RPBE run on BiNbLi2O6 [R-3, No. 148], Ti incorporated on the Bi sublattice (Ti_Bi), substitution level 1/4 (remark: doubtful: it includes the strain energy of another functional's geometry) finished: substitution energy = -6.56 eV
DFT (PBE) run on GaMg6Sb [Pmm2, No. 25], Si incorporated on the Sb sublattice (Si_Sb), substitution level 1/4 (remark: doubtful: it includes the strain energy of another functional's geometry) finished: substitution energy = 0.64 eV
vdW-DF-C09 run on Nb3SrO6 [R3m, No. 160], Ba incorporated on the Sr sublattice (Ba_Sr), substitution level 1/7 (remark: doubtful: it includes the strain energy of another functional's geometry) finished: substitution energy = 0.17 eV
PET-OMat-S (machine-learned potential) run on ordered Ta0.5Nb0.5Co2 [F-43m, No. 216], Zn incorporated on the Co sublattice (Zn_Co), substitution level 1/16 finished: substitution energy = 0.26 eV
BLYP run on VSi3C4 [P3m1, No. 156], N incorporated on the C sublattice (N_C) (site 4 of 4), substitution level 1/16 (remark: doubtful: it includes the strain energy of another functional's geometry) finished: substitution energy = -0.79 eV
DFT (LDA) run on NbC [F-43m, No. 216], Ga incorporated on the Nb sublattice (Ga_Nb), substitution level 1/16 (remark: doubtful: it includes the strain energy of another functional's geometry) finished: substitution energy = 2.03 eV
DFT (r2SCAN) run on ordered Sn1.5Si1.5N4 [P-6, No. 174], S incorporated on the N sublattice (S_N) (next to 3 Si), substitution level 1/16 finished: substitution energy = 3.38 eV
MACE-MPA-0 (machine-learned potential) run on Al6Co [I4/mmm, No. 139], Mn incorporated on the Co sublattice (Mn_Co), substitution level 1/5 finished: substitution energy = 0.80 eV
r2SCAN+SOC run on BaNbS3 [P63/mmc], Bi substituting for Nb, 1 in 6 (remark: doubtful: it includes the strain energy of another functional's geometry) finished: substitution energy = 3.47 eV
DFT (PBE) run on tetragonal PbTiO3 [P4mm], In substituting for Ti, 1 in 6 (remark: doubtful: it includes the strain energy of another functional's geometry) finished: substitution energy = 6.21 eV
DFT (PBEsol) run on InSc2YN4 [I-4m2, No. 119], Ge incorporated on the In sublattice (Ge_In), -0.75% biaxial strain in the (001) plane, 1/5 doping finished: substitution energy = 0.93 eV
DFT (PBE) run on SnGeSi14 [P-42m], Al substituting for Si (site 1 of 5), 1 in 28 finished: substitution energy = 0.65 eV